DFT results

| formula | symmetry | case | method | formation energy [eV] |
|---|---|---|---|---|
| LiInTe2 | P4/mmm | neutral Te vacancy (next to 4 In and 2 Li), 32-atom cell, chemical potentials of the pure elements | PET-OMat-S (machine-learned potential) | 0.41 |